[PET-OMat-S (machine-learned potential)] hexagonal Ag6 Ba1 Mg4 Sr1 in P6/mmm, hexagonal: C44 = 21.84 GPa, maximum phonon frequency at Γ (simulation cell) = 258.9 cm⁻¹, ΔH_mix relative to SrMg2Ag3 (P6/mmm) and BaMg2Ag3 (P6/mmm) = 0.190 meV/atom, Poisson's ratio (Hill) = 0.298, longitudinal sound speed in the polycrystalline material = 3.665 km s⁻¹, shear sound speed (polycrystalline) = 1.968 km s⁻¹
[HSE12] orthorhombic Ba3 Hf4 O12 Sr1 in Amm2, orthorhombic, (001)-plane biaxial strain: +3.6%: calculated bandgap energy = 5.48 eV
[r²SCAN] tetragonal As2 Ba1 Li1 Sc1 in I-4m2, tetragonal: volumetric mass density = 4.431 g/cm^3, nearest-neighbor distance averaged over all atoms = 2.825 Å, lattice parameter along the a axis = 4.321 Å, lattice parameter c = 13.61 Å, mean bond length between the As site and its 4 nearest neighbours = 2.631 Å
[optPBE-vdW] orthorhombic silicon disulfide, -1.5% axial strain in the [100] direction: strain energy per atom = 0.167 meV/atom, uniaxial stress (tension positive) = -0.099 GPa
[TM] W2C in I4/mcm: ΔEf = 0.32 eV atom⁻¹ [experimental value: W2C (phase not stated): formation enthalpy = -6.3 kcal/mol (298 K, combustion calorimetry)]
[BEEF-vdW] HfTaNbSi6 in P2: density of states within about 0.2 eV of the Fermi energy = 0.228 states/eV per atom
[PET-OMat-S (machine-learned potential)] rhombohedral Ga1 In3 N7 Sc3 in R3m, rhombohedral: ΔEf = -0.71 eV atom⁻¹
[r²SCAN] Ti4Te3Se in C2: wavenumber of the lowest-lying optical phonon at the Brillouin zone centre (negative if imaginary) = 101.7 cm⁻¹